compound  space group  case  expt.  functional  CBM depth below vacuum [eV]
Zn₂CdSSe₂  P3m1, trigonal  (112̄0) face, 10.1 Å film  -  PBE+D3(BJ)  4.00
Al₂GaP₂As  Imm2, orthorhombic  (010) face, 11.8 Å film  -  GGA-PBE  4.24
Sc₂Te₃  -  2D sheet  -  vdW-DF-cx  4.85
ordered Ge₀.₅SiSn₀.₅C  Cm, monoclinic  (010) face, 3.4 Å film  -  r2SCAN meta-GGA  3.60
ordered Sn₀.₅Si₀.₅C  R3m, rhombohedral  (112̄0) face, 6.6 Å film  -  GGA-PBEsol  4.61
VTaO₅  P2₁/m, monoclinic  (010) face, 5.6 Å film  -  GGA-PBE  4.87
hexagonal-diamond Ge  -  (112̄0) face, 8.0 Å film, hydrogen-capped  -  HSE06 hybrid DFT  2.97
hexagonal CdTe  -  (101̄0) face, 4.0 Å film  CdTe (cubic, F-43m): electron affinity 4.28 eV  r2SCAN+D4  3.42